* non-crystalline Al2O3 with 7.2 surface OH groups per square nanometer, reaction O-H* + MoOCl4 → O-MoOCl3* + HCl at a full inhibitor layer of (dimethylamino)trimethylsilane (bound by SiMe3(NMe2) + H* → SiC3H9* + C2H7N; 2.7 per nm²), 1.11 nm² cell, gas at 10 Pa: transition-state theory on HSE06-D3(BJ)//r²SCAN+rVV10 (remark: not checked against measurements; one patch of a glass that a learned potential made; the slab has a lower form; with estimated vibrations) log10 of the net rate per site in s⁻¹, ignoring competing reactions (250 °C) -5.7, log10 of the net rate per site in s⁻¹, ignoring competing reactions (400 °C) -4.6, log10 of the net rate per site in s⁻¹, ignoring competing reactions (550 °C) -3.8
* non-crystalline SiO2 with 4.1 surface OH groups per square nanometer, reaction O-H* + MoO2Cl2 → O-MoO2Cl* + HCl at a full inhibitor layer of 1,3-diisopropylimidazol-2-ylidene (bound by IiPr + H* → C9H17N2*; 0.7 per nm²), 1.45 nm² cell, gas at 10 Pa: transition-state theory on rev-vdW-DF2//r²SCAN+rVV10 (remark: not checked against measurements; from a constrained structure, not a true saddle; one patch of a glass that a learned potential made; the slab has a lower form; with estimated vibrations) log10 of the net rate per site in s⁻¹, ignoring competing reactions (250 °C) 3.1, log10 of the net rate per site in s⁻¹, ignoring competing reactions (400 °C) 2.4, log10 of the net rate per site in s⁻¹, ignoring competing reactions (550 °C) 2.0
* β-Si3N4(0001) with surface group densities of 6.0 nm⁻² (OH) and 6.0 nm⁻² (NH), reaction O-[C4H12NSi]* + Ru(EtCp)2 → O-Ru(EtCp)* + [C4H12NSi]EtCp (Ru(EtCp)2 = bis(ethylcyclopentadienyl)ruthenium) at a full inhibitor layer of bis(dimethylamino)dimethylsilane (bound by SiMe2(NMe2)2 + H* → SiC4H12N* + C2H7N; 2.0 per nm²), 1.50 nm² cell, gas at 10 Pa: transition-state theory on r²SCAN+rVV10 (remark: not checked against measurements; from a constrained structure, not a true saddle; the final products' energy is unknown; the slab has a lower form; with estimated vibrations) log10 of the net rate per site in s⁻¹, ignoring competing reactions (150 °C) -94.8, log10 of the net rate per site in s⁻¹, ignoring competing reactions (250 °C) -76.9, log10 of the net rate per site in s⁻¹, ignoring competing reactions (350 °C) -64.8
* pristine W(110), reaction [CH3O3S]* + HfCl4 → Cl* + [CH3O3S]HfCl3* at a full inhibitor layer of methanesulfonic acid (bound by MeSO3H → CH3SO3* + ½ H2; 6.1 per nm²), 1.48 nm² cell, gas at 10 Pa: transition-state theory on r²SCAN+rVV10 (remark: not checked against measurements; a product has no bond to the surface, and might desorb; with estimated vibrations) log10 of the net rate per site in s⁻¹, ignoring competing reactions (150 °C) -20.8, log10 of the net rate per site in s⁻¹, ignoring competing reactions (250 °C) -17.1, log10 of the net rate per site in s⁻¹, ignoring competing reactions (350 °C) -14.5
* pristine Ru(0001), reaction Ru(C6H6)(chd) → Ru(chd)* + C6H6* (Ru(C6H6)(chd) = (benzene)(1,3-cyclohexadiene)ruthenium) at a full inhibitor layer of acetylacetone (enol) (bound by Hacac → C5H7O2* + ½ H2; 2.5 per nm²), 1.57 nm² cell, gas at 10 Pa: transition-state theory on r²SCAN+rVV10 (remark: not checked against measurements; an upper limit; from a constrained structure, not a true saddle; the final products' energy is unknown; the inhibitors move aside, over an unknown barrier; the true top may be higher; with estimated vibrations) log10 of the net rate per site in s⁻¹, ignoring competing reactions (150 °C) -21.0, log10 of the net rate per site in s⁻¹, ignoring competing reactions (250 °C) -17.4, log10 of the net rate per site in s⁻¹, ignoring competing reactions (350 °C) -14.9
* non-crystalline HfO2 with 6.7 surface OH groups per square nanometer, reaction O-H* + HfCp2Me2 → O-Hf(C5H5)2Me* + CH4 (HfCp2Me2 = bis(cyclopentadienyl)dimethylhafnium) at a full inhibitor layer of (dimethylamino)trimethylsilane (bound by SiMe3(NMe2) + H* → SiC3H9* + C2H7N; 2.5 per nm²), 1.19 nm² cell, gas at 10 Pa: transition-state theory on rev-vdW-DF2//r²SCAN+rVV10 (remark: not checked against measurements; one patch of a glass that a learned potential made; with estimated vibrations) log10 of the net rate per site in s⁻¹, ignoring competing reactions (150 °C) -21.3, log10 of the net rate per site in s⁻¹, ignoring competing reactions (250 °C) -17.8, log10 of the net rate per site in s⁻¹, ignoring competing reactions (350 °C) -15.3